aqueous cleavage of the Si-N bond of Si(OSi(OH)3)(OH)2-NHSiH3 (a cluster model of nitride with silica on it) by H3PO4, 3 additional explicit water molecules, 1 M etchant, associative mechanism; PBE0-D3(BJ)/SMD//B3LYP-D4 (remark: this method missed its lab check; the change with temperature is unreliable; ωB97M-V's Si-N barriers are far below those from measured etch rates); base-10 logarithm of the per-bond Eyring rate in s⁻¹ at 80 °C and an etchant concentration of 1 mol L⁻¹ 7.1; base-10 logarithm of the per-bond Eyring rate in s⁻¹ at 160 °C and an etchant concentration of 1 mol L⁻¹ 6.0
aqueous cleavage of the Si-O bond of Si(CH3)3-OSi(OH)3 (a cluster model of a silylated oxide or low-k film) by two HF, reactants plus 3 explicit H2O, preformed etchant complex conc. 1 M, direct non-adduct route; ωB97M-V/C-PCM//B3LYP-D4 (remark: this method missed its lab check; the change with temperature is unreliable); per-bond log10 TST rate (rate in s⁻¹) for 1 M preassociated etchant at T = 80 °C -4.6
wet-etch step in which aqueous HF₂⁻ cleaves the SiC or SiCO model cluster Si(CH₂SiH₃)₂(OH)-CH₂SiH₃ at the Si-C bond, 3 additional explicit water molecules, 1 M etchant, associative mechanism; LC-ωPBE-D3(BJ)/SMD//B3LYP-D4 (remark: this method missed its lab check; the change with temperature is unreliable); base-10 logarithm of the per-bond Eyring rate in s⁻¹ at 80 °C and an etchant concentration of 1 mol L⁻¹ -14.1
the aqueous oxidation of the Si-Si bond of SiH2(OH)-Si(SiH3)2GeH3 (a cluster model of SiGe) by H2O2, 3 further explicit waters, etchant at 1 mol/L, multistep oxidation; ωB97M-V/C-PCM//B3LYP-D4 (remark: this method missed its lab check; the change with temperature is unreliable); base-10 logarithm of the per-bond Eyring rate in s⁻¹ at 80 °C and an etchant concentration of 1 mol L⁻¹ -1.6
aqueous cleavage of the Si-O bond of Si(OH)2-O in the ring Si(OH)2O(Si(OH)2O) (a cluster model of strained SiO2) by HF, 3 additional explicit water molecules, 1 M etchant, associative mechanism; LC-ωPBE-D3(BJ)/SMD//B3LYP-D4 (remark: this method missed its lab check; the change with temperature is unreliable); base-10 logarithm of the per-bond Eyring rate in s⁻¹ at 80 °C and an etchant concentration of 1 mol L⁻¹ 7.1
Si-O bond-breaking step in wet etching of low-k OSG (modeled by the Si(CH₃)₂(OH)-OSiH₃ cluster) by aqueous F⁻, 3 additional explicit water molecules, 1 M etchant, associative mechanism; DLPNO-CCSD(T)/CBS//B3LYP-D4 plus ωB97M-V/SMD solvation (remark: this method missed its lab check; the change with temperature is unreliable); base-10 logarithm of the per-bond Eyring rate in s⁻¹ at 80 °C and an etchant concentration of 1 mol L⁻¹ -1.0
the aqueous cleavage of the Si-H bond of Si(GeH3)2(SiH3)-H (a cluster model of SiGe) by HF, 3 further explicit waters, etchant at 1 mol/L, associative path; r2SCAN-D4/SMD//B3LYP-D4 (remark: this method missed its lab check; the change with temperature is unreliable); base-10 logarithm of the per-bond Eyring rate in s⁻¹ at 80 °C and an etchant concentration of 1 mol L⁻¹ -0.5
acid hydrolysis of the Ge–Si bond in the SiGe cluster model GeH₂(SiH₃)-SiH₃ by aqueous H₃O⁺, 1 M etchant, +3 explicit H2O, direct reaction, no adduct formed; ωB97M-V/C-PCM//B3LYP-D4 (remark: this method missed its lab check; the change with temperature is unreliable; ωB97M-V's barriers for Ge and SiGe are far above those from measured etch rates); base-10 logarithm of the per-bond Eyring rate in s⁻¹ at 80 °C and an etchant concentration of 1 mol L⁻¹ -19.3; base-10 logarithm of the per-bond Eyring rate in s⁻¹ at 160 °C and an etchant concentration of 1 mol L⁻¹ -15.0
aqueous-phase Si-C bond scission by acidic hydrolysis (H₃O⁺) in the SiF₃-CH₂SiH₃ cluster model of SiC or SiCO, 3 additional explicit water molecules, 1 M etchant, associative mechanism; PBE0-D3(BJ)/SMD//B3LYP-D4 (remark: this method missed its lab check; the change with temperature is unreliable; probably too high, as the hydronium must stay beside the bond); base-10 logarithm of the per-bond Eyring rate in s⁻¹ at 80 °C and an etchant concentration of 1 mol L⁻¹ -15.5; base-10 logarithm of the per-bond Eyring rate in s⁻¹ at 160 °C and an etchant concentration of 1 mol L⁻¹ -12.3
aqueous cleavage of the Si-Si bond of SiH2(OH)-SiH2CH3 (a cluster model of carbon-doped silicon) by F⁻, 3 additional explicit water molecules, 1 M etchant, associative mechanism; ωB97M-V/C-PCM//B3LYP-D4 (remark: this method missed its lab check; the change with temperature is unreliable); base-10 logarithm of the per-bond Eyring rate in s⁻¹ at 80 °C and an etchant concentration of 1 mol L⁻¹ 0.4
acid hydrolysis of the Ga–N bond in the GaN cluster model Ga(OH)₂(H₂O)-NH₂ by aqueous H₃O⁺, hydrolysis in 1 M etchant with 3 extra explicit solvent waters; ωB97M-V/C-PCM//B3LYP-D4 (remark: this method missed its lab check; the change with temperature is unreliable; the metal has fewer neighbors than in many solids, so may react far more easily than its film; the metal may hold too few waters; ωB97M-V's barriers on metals are below measured ones); base-10 logarithm of the per-bond Eyring rate in s⁻¹ at 80 °C and an etchant concentration of 1 mol L⁻¹ 6.7; base-10 logarithm of the per-bond Eyring rate in s⁻¹ at 160 °C and an etchant concentration of 1 mol L⁻¹ 6.0
aqueous cleavage of the Ge-O bond of Ge(OH)3-OSiH3 (a cluster model of SiGe's oxide) by NH2OH (by its O), 3 additional explicit water molecules, 1 M etchant, associative mechanism; LC-ωPBE-D3(BJ)/SMD//B3LYP-D4 (remark: this method missed its lab check; the change with temperature is unreliable); base-10 logarithm of the per-bond Eyring rate in s⁻¹ at 80 °C and an etchant concentration of 1 mol L⁻¹ 1.8